Simulation summary

harmonic transition-state theory on rev-vdW-DF2 gives the reaction Ru(acac)3* → Ru(CH3C(O)CC(CH3)O)(acac)2* + H* on Al-terminated RuAl(100) precovered with 4.3 C2H5 per nm² (1.61 nm² cell, acac: acetylacetonate) (remark: this method missed its lab check on clean surfaces' barriers; may be too fast, as any rise to the separated fragments isn't counted) a log10(k$_1$/s⁻¹), forward step, T = 200 °C of -9.0, a log10(k$_1$/s⁻¹), forward step, T = 300 °C of -5.1, a log10(k$_1$/s⁻¹), forward step, T = 400 °C of -2.3 and a log10 of the unblocked reaction probability per gas-surface encounter at 300 °C (no blocking by the layer) of -22.4. harmonic transition-state theory on r²SCAN+rVV10//rev-vdW-DF2 predicts that the reaction NiCl$_2$* → NiCl* + Cl* on Al/Ni-terminated NiAl(110) precovered with 7.5 Cl per nm² (A = 0.94 nm²) (remark: the same calculation in rev-vdW-DF2 missed its lab check on clean surfaces' barriers; an adsorbed state may be short-lived; the saddle has no imaginary mode on a rigid slab; the layer rearranges into a higher form than its reference, and a lower one may exist) has a log10(k$_1$/s⁻¹), forward step, T = 200 °C of 8.5, a log10(k$_1$/s⁻¹), forward step, T = 300 °C of 9.3 and a log10(k$_1$/s⁻¹), forward step, T = 400 °C of 9.9.